Calculated properties

Task: estimate the DFT-r2SCAN result for Zn3MnSe4 (space group P-43m).
Answer: density 5.04 g/cm^3, energy relative to the most stable decomposition products 13 meV/atom and crystal binding energy relative to isolated atoms 3.08 eV per atom

Task: estimate the DFT-r2SCAN result for NaCuS2 (space group Cccm).
Answer: density 3.54 g/cm^3, energy relative to the most stable decomposition products 114 meV/atom and crystal binding energy relative to isolated atoms 3.27 eV per atom